Calculated properties

An O atom (bonded to 1 Ga and 3 Zn; 3.35 Å from the defect) at interstitial H (charge -1; as a hydroxyl; nearest metals Zn at 2.3 Å, Zn at 2.4 Å, Zn at 2.6 Å, Zn at 2.7 Å and Ga at 3.0 Å) in amorphous oxide of Ga and Zn in the atomic ratio 1:2 was studied in LAK on r2SCAN geometries (remark: such values missed their lab check; a learned potential made the glass; metals trap two of the electrons, and in HSE06 such forms are almost never as stable as charge +1; includes a lasting rearrangement of the glass; the sign means little, as η is near 1), where its ¹⁷O QCC (C_Q) equals 2.84 MHz.